AgNCO (space group P21/m) / LDA (remark: doubtful) / effective mass of electrons 2.25 m_e
LuAlO3 (space group Pm-3m) / PBEsol / effective mass of electrons 0.43 m_e
ordered Hf0.25Zr0.75S2 (space group P2/m), 2D sheet, 1 layer thick / HSE06+D3(BJ) (remark: doubtful) / effective mass of electrons 0.50 m_e
CaYCuTe3 (space group P21/m) / LDA / effective mass of electrons 0.36 m_e
Al4TeS5 (space group Imm2) / r2SCAN / effective mass of electrons 0.43 m_e
TeAsCl (space group Cmc2_1) / rev-vdW-DF2 / effective mass of electrons 0.19 m_e
Sr3PbBa2B2N6 (space group I4mm) / r2SCAN / effective mass of electrons 0.75 m_e
Ca2Nb2O7 (space group C2/m) / vdW-DF3-opt1 / effective mass of electrons 2.20 m_e